## Mo3Al2C [P4132], +3% biaxial strain in the (110) plane, other dimensions held
PET-MAD-S 1.6 (machine-learned potential) results
energy relative to the unstrained cell: 38.23 meV/atom
mean in-plane stress, positive in tension: 14.26 GPa

## CaY2ZrO6 [R3], +6.75% shear strain between [0001] and [11-20]
DFT (PBEsol) results
energy relative to the unstrained cell: 12.26 meV/atom
shear stress: 4.195 GPa

## CsCl-type IrAl, -0.75% uniaxial strain along [001]
DFT (PBEsol) results
energy relative to the unstrained cell: 0.773 meV/atom
uniaxial stress, positive in tension: -2.228 GPa

## 36H-SiC [P3m1], +6.75% shear strain between [0001] and [11-20]
PET-MAD-S 1.6+D3(BJ) (machine-learned potential) results
energy relative to the unstrained cell: 21.79 meV/atom
shear stress: 10.26 GPa